Calculated properties

Task: estimate the TM result for Al3GaP2Sb2 in Pm.
Answer: directionally averaged hole effective mass (harmonic mean) 0.307 m₀ and excess enthalpy over a mechanical mixture of Pmc21 Al2PSb and Pmc21 Ga2PSb 0.434 meV/atom

Task: estimate the TM result for MgBeSn2As4 in I-4 (remark: doubtful).
Answer: me* 0.09 m₀